Calculated properties

[ωB97M-V//ωB97X-D3(BJ)] MnOF2⁺ → MnOF⁺ + F (gas phase) (remark: not checked against measurements; spin-contaminated): fragmentation energy at 0 K = 2.85 eV
[r2SCAN+rVV10] bare Ir(111), O atom (in O2; bonded to O, and to Ir of the surface) of reacted O3 (split into O2 (on Ir) and O (on Ir)), coverage 0.98 per nm² (remark: other products may be lower): r(O-O) = 1.44 Å, adsorbate–surface O–Ir bond length = 1.98 Å, height relative to the topmost heavy atom of the surface before adsorption = 1.9 Å
[r2SCAN+rVV10//rev-vdW-DF2] the reaction CH3NH2* → CH2NH2* + H* on Co/Si-terminated CoSi2(110) (remark: not checked against measurements): reaction energy with each species adsorbed separately = -0.07 eV
[r2SCAN+rVV10] layered hexagonal (held flat) AlN with Gd on 16.7% of the cation sites, clamped to the wurtzite phase's (0001) plane at -2% biaxial strain, one quasi-random Al40Gd8N48 cell (remark: not checked against measurements): a lattice parameter = 3.163 Å, c lattice parameter = 5.227 Å
[ωB97M-V//ωB97X-D3(BJ)] dissociative electron capture by Ru(O2CH) in the gas phase to form Ru⁻ and O2CH (remark: not checked against measurements; an atom's spin-orbit lowering may be too small): thermochemical onset at 0 K = 3.07 eV
[rev-vdW-DF2] dissociation of Ru(TMM)(CO)2* into Ru(CO)2* and TMM* on Ru(10-15), tmm: trimethylenemethane (remark: this method puts whole depositions too far uphill): reaction energy with each species adsorbed separately = -0.14 eV
[DFT-r2SCAN] interstitial H in a-InGaZnO4 at a reduced density of 5.53 g/cm³, averaged over all O with 3 In and 1 Ga nearest neighbours (remark: a learned potential made the glass; not checked against measurements): relative site energy versus the average O site (q = +1) = 0.18 eV
[PBE0-D3(BJ)//ωB97X-D3(BJ)] reaction AlOF2(g) + e⁻ → AlOF⁺(g) + F⁻(g) + e⁻ (remark: not checked against measurements): thermochemical onset at 0 K = 11.89 eV
[r2SCAN+rVV10] atomic O adsorbed on a free sheet of graphene, coverage of 0.77 nm⁻²: Bader charge on the adsorbate (net, positive for electron loss) = -0.87 e, change in work function on adsorption (ΔΦ) = 0.34 eV, absolute Hirshfeld spin moment of the adsorbate = 0.00 μB
[transition-state theory with Eckart tunneling on PBE0-D3(BJ)//ωB97X-D3(BJ)] the gas-phase oxidative addition Ru(chd)(CO)2 + CH4 → RuH(CH3)(chd)(CO)2, chd: 1,3-cyclohexadiene (remark: the same calculation in ωB97M-V missed its lab check on rates; may be far slower at low pressure): log10 of the high-pressure-limit rate constant (cm³ molecule⁻¹ s⁻¹) at 100 °C = -22.3, log10 of the high-pressure-limit rate constant (cm³ molecule⁻¹ s⁻¹) at 200 °C = -20.4, log10 of the high-pressure-limit rate constant (cm³ molecule⁻¹ s⁻¹) at 300 °C = -19.1, log10 of the high-pressure-limit rate constant (cm³ molecule⁻¹ s⁻¹) at 400 °C = -18.2
[r2SCAN ΔSCF on r2SCAN+rVV10 geometries] dried amorphous SiO2, with strained, exposed Si and 1.4 free OH per nm², N atom (bonded to 2 H and C, and to Si of the surface) of intact adsorbed aniline, coverage 0.69 per nm² (remark: its lab check passed, but had no case like this; one small patch, and a learned potential made the glass; the surface is metastable, as it has a lower form): N 1s XPS binding energy referred to the vacuum level of the surface before adsorption and calibrated to a single measured peak = 407.62 eV
[ωB97M-V/SMD//B3LYP-D4] intermediate in the aqueous cleavage of the Si-Si bond of Si(OH)3-SiH3 (a cluster model of silicon) by HF2⁻, 3 further explicit waters, etchant at 1 mol/L, associative path; at this point: adduct: Si-Si Wiberg bond order (bond to the leaving group) = 0.87, IAO net charge q(Si) of the central atom = 1.56 e, partial charge on the leaving silicon from intrinsic atomic orbital analysis = 0.27 e, Wiberg bond order of the new Si–F bond = 0.43
[DFT-r2SCAN] W_Ru in a-Ru37Ta37N26, mean value over the sites sampled (remark: a learned potential made the glass): q_Bader(W) = 0.28 e, atoms-in-molecules (AIM) volume of W = 16.3 Å³, magnetic moment of the tungsten atom, m(W) = 0.0 μB, separation of the tungsten atom from its closest neighbor = 2.27 Å
[DFT-r2SCAN] amorphous InGaZnO_x (In/Ga/Zn molar ratio 2/3/1), In atom (bonded to 6 O; 3.64 Å from the defect) at an O vacancy holding one H (charge -1; as H on metal; the missing O was bonded to 1 In, 2 Ga and 1 Zn; nearest metals Zn at 1.5 Å, Ga at 1.8 Å, Ga at 2.1 Å, Zn at 2.6 Å and In at 3.6 Å) (remark: not checked against measurements; a learned potential made the glass; metals trap two of the electrons, and in HSE06 such forms are almost never as stable as charge +1; without the cell's charged background, about 0.2 eV higher per unit of positive charge; with the core hole its sign may differ): initial-state In 1s core-level shift (CLS) from the mean In binding energy in the defect-free film = 0.12 eV, change in the atom's initial-state In 1s binding energy on introducing the defect = -0.05 eV
[rev-vdW-DF2] Al(Me-amd) adsorbed on Al-terminated RuAl(100), Me-amd: N,N'-dimethylacetamidinate (remark: this method missed its lab check): formation energy (reference phases: Al(s), CH4(g), NH3(g), H2(g)) = 3.00 eV
[r2SCAN+rVV10] phenol adsorbed on bare W(110), coverage 0.88 per nm², intact: Bader charge on the adsorbate (net, positive for electron loss) = -1.19 e, change in work function on adsorption (ΔΦ) = -1.02 eV
[DFT-r2SCAN] amorphous In-Ga-Zn oxide (In:Ga:Zn = 4:2:3), Zn atom (bonded to 5 O; to 4 O without the defect; 3.63 Å from the defect) at interstitial H (charge -1; as a hydroxyl; nearest metals Ga at 2.2 Å, Zn at 2.2 Å, Ga at 2.5 Å, Zn at 2.6 Å and In at 3.1 Å) (remark: such values missed their lab check; a learned potential made the glass; metals trap two of the electrons, and in HSE06 such forms are almost never as stable as charge +1; includes a lasting rearrangement of the glass): QCC C_Q for Zn-67 = 24.1 MHz, asymmetry parameter of the nuclear quadrupole interaction = 0.50
[ωB97X-D3(BJ)] gaseous PO2(OH)⁺, doublet, cation of: hydroxodioxophosphorus: distance from the P centre to the nearest ligand O atom = 1.432 Å, longest P(center)–O(ligand) distance = 1.549 Å, min ∠O-P-O = 107 °, maximum O–P–O valence angle = 132 °
[CCSD(T)//PBE0-D3(BJ)] the gas-phase reaction Zn(C2H5)I → ZnI + C2H5 (remark: not checked against measurements): 298 K enthalpy of reaction = 292.6 kJ/mol
[DFT-r2SCAN] amorphous In2O3, O atom (bonded to 4 In; 2.75 Å from the defect) at an O vacancy (charge +2; the missing O was bonded to 4 In; nearest metals In at 2.5 Å, In at 2.6 Å, In at 2.6 Å, In at 2.8 Å and In at 3.3 Å) (remark: such values missed their lab check; a learned potential made the glass): electric quadrupole coupling constant C_Q of the O-17 nucleus = 3.53 MHz, asymmetry parameter of the nuclear quadrupole interaction = 0.44
[optB88-vdW//rev-vdW-DF2] elementary step SiCl3N(C(CH3)(NCH3))(CH3)* → SiCl3* + Me-amd* on the silicon-terminated (111) surface of NiSi2, Me-amd: N,N'-dimethylacetamidinate (remark: the same calculation in rev-vdW-DF2 missed its lab check; a lower, chelated state may have been missed; only an estimate, as no saddle converged): activation energy from the adsorbed reactant = 0.98 eV
[RPBE on rescaled r2SCAN geometries] cubic Rh (Fm-3m, cubic), free-standing 0.76 nm thick (100) film, slab of 4 atomic layers, ordered O adlayer (6.9 atoms/nm²) on the top surface, 300 K, transport along [011] (remark: not checked against measurements): ballistic electrical conductance per unit width with a rigid -0.2 eV shift of the Fermi level = 13.6 G₀/nm, ballistic electrical conductance per unit width with a rigid -0.1 eV shift of the Fermi level = 12.1 G₀/nm, ballistic electrical conductance per unit width with a rigid +0.1 eV shift of the Fermi level = 13.4 G₀/nm, ballistic electrical conductance per unit width with a rigid +0.2 eV shift of the Fermi level = 12.2 G₀/nm
[r2SCAN on r2SCAN+rVV10 geometries] amorphous-phase Y2Si2O7, reaction Y-O + H2O → Y-OH + H-O of one molecule with one Y-O bond, lowest among the bonds of this kind examined (remark: the same calculation in r2SCAN+rVV10 missed its lab check on reaction energies; a learned potential made the glass; the search is unsure in glasses with a metal; the attacked bond doesn't fully break): Δ_rE relative to the infinitely separated molecule and glass, negative if exoergic = -1.49 eV
[scalar-relativistic r2SCAN] beryllium–barium neutral-atom pair in isolation, stationary Ba atom bombarded by Be at the stated lab energy, classical treatment, repulsive wall only, lowest state found (remark: not checked against measurements): stopping cross section due to elastic nuclear collisions at 107 eV = 35.4 eV Å², stopping cross section due to elastic nuclear collisions at 320 eV = 54.7 eV Å², stopping cross section due to elastic nuclear collisions at 1066 eV = 79.4 eV Å², stopping cross section due to elastic nuclear collisions at 3197 eV = 96.9 eV Å²
[DFT-r2SCAN] amorphous InGaZnO_x (In/Ga/Zn molar ratio 1/3/2), Ga atom (bonded to 5 O; 3.40 Å from the defect) at an O vacancy (charge +2; the missing O was bonded to 2 In and 1 Zn; nearest metals In at 2.2 Å, In at 2.5 Å, Zn at 2.7 Å, Ga at 3.4 Å and Ga at 3.5 Å) (remark: such values missed their lab check; a learned potential made the glass; includes a lasting rearrangement of the glass): ⁷¹Ga quadrupolar coupling constant C_Q = -20.0 MHz, asymmetry parameter of the nuclear quadrupole interaction = 0.29
[r2SCAN+rVV10] Si(110), with one H on each top Si atom, etch step (*Si)(*SiH)SiF2 + HCl(g) → (*SiH)SiClF2 + *SiH (HCl breaking the Si-Si back bond; once the site has reacted with 1 HF), 1.25 nm² cell: transition-state shift in the cell's outward dipole moment, referenced to the surface before the step = -0.09 e Å, charge q on the reacting Cl at the TS geometry by Hirshfeld partitioning = 0.03 e, charge q on the reacting H at the TS geometry by Hirshfeld partitioning = 0.03 e, μ_⊥(products adsorbed) − μ_⊥(initial surface) per cell, positive toward the vacuum = -0.17 e Å
[ωB97X-D3(BJ)] vapor-phase oxidative addition (OA) step PtCl2(CO)2 + SiH2Cl2 → PtH(SiHCl2)Cl2(CO)2: change in entropy from reactants to products at 298 K and 1 bar = -157.9 J/(mol K), zero-point energy correction to the reaction enthalpy = 1.9 kJ/mol
[HSE06 (relaxed in HSE06) + transition-state theory with r2SCAN prefactors] hydrogen interstitial defect in a-In-Zn-O, In/Zn = 5/1, structure 7, 174 atoms per cell (remark: a learned potential made the glass; the activation energy is too high, to judge by measurements): lg(D / cm² s⁻¹) at 100 °C for q = +1 = -16.8, lg(D / cm² s⁻¹) at 200 °C for q = +1 = -13.8, lg(D / cm² s⁻¹) at 300 °C for q = +1 = -11.8, lg(D / cm² s⁻¹) at 400 °C for q = +1 = -10.4
[r2SCAN + Landauer transport] asymmetric 48.6° grain boundary (2 -5 0)/(-14 -1 8) (Σ87) in bcc Mo (remark: this method missed its lab check): resistance–area product (RA) = 0.893 fΩ m², mean electron reflectivity seen from the (2 -5 0) grain = 52.4 %, mean electron reflectivity seen from the (-14 -1 8) grain = 51.5 %, Landauer conductance per unit cross-sectional area = 0.5818 ×10¹⁵ S/m²
[r2SCAN-D4//ωB97X-D3(BJ)] gas-phase dissociation GaMe2(OMe) → GaMe(OMe) + CH3 (remark: not checked against measurements): dissociation energy at 0 K = 2.92 eV
[B2GP-PLYP-D3(BJ)//ωB97X-D3(BJ)] gaseous Al(AsH3), name: (arsine)aluminium (remark: not checked against measurements): vertical IE = 5.45 eV, adiabatic IP = 5.34 eV, EA_vert = 0.29 eV, electron affinity (adiabatic) = 0.43 eV, anion vertical electron detachment energy (VEDE) = 0.53 eV
[r2SCAN+rVV10] isolated slab with 8 metal-atom layers built from bulk P21/c Hf0.5Zr0.5O2 in the (-101) orientation, alternating Hf/Zr layers, NH substituted for O at 3 site(s) per 35 Å² cell on each side (remark: not checked against measurements): surface excess stress parallel to the cell edge of length 5.21 Å (positive values indicate tension) = 1.25 N/m, surface stress f_⊥ (perpendicular to the 5.21 Å cell edge, positive for tension) = 0.17 N/m, magnitude of the surface stress f_xy (x along the 5.21 Å cell edge) = 0.00 N/m